Computed values

According to PBEsol on HSE06 geometries, Ir on Al's site in wurtzite AlN (P63mc) (charge +1, spin 1/2, about C1 symmetry) has a N↑ − N↓ summed over all Al atoms of 0.09 electrons, a N↑ − N↓ summed over all Ir atoms of 0.51 electrons and a N↑ − N↓ summed over all N atoms of 0.41 electrons.